[DFT (r2SCAN)] Mg2IrGa (P63/mmc, hexagonal) (remark: metallic, and in good metals electrons carry most of the heat): ratio of bulk modulus to shear modulus = 2.39, longitudinal wave velocity = 4.68 km s⁻¹, transverse speed of sound = 2.43 km s⁻¹, average sound velocity = 2.72 km s⁻¹, ΘD = 312 K, theoretical minimum κL = 0.79 W m⁻¹ K⁻¹
[r²SCAN+U] Sr2CrSnO6 (P4/mmm, tetragonal): ratio of bulk modulus to shear modulus = 3.63, longitudinal wave velocity = 6.34 km s⁻¹, transverse speed of sound = 2.85 km s⁻¹, average sound velocity = 3.21 km s⁻¹, ΘD = 414 K, theoretical minimum κL = 1.3 W m⁻¹ K⁻¹
[DFT (r2SCAN)] YbHg2 (P6/mmm, hexagonal) (remark: metallic, and in good metals electrons carry most of the heat): ratio of bulk modulus to shear modulus = 2.27, longitudinal wave velocity = 2.55 km s⁻¹, transverse speed of sound = 1.35 km s⁻¹, average sound velocity = 1.50 km s⁻¹, ΘD = 155 K, theoretical minimum κL = 0.35 W m⁻¹ K⁻¹
[DFT (r2SCAN)] Cu2MnGeS4 (Pmn21, orthorhombic): ratio of bulk modulus to shear modulus = 2.61, longitudinal wave velocity = 5.28 km s⁻¹, transverse speed of sound = 2.66 km s⁻¹, average sound velocity = 2.98 km s⁻¹, ΘD = 333 K, theoretical minimum κL = 0.83 W m⁻¹ K⁻¹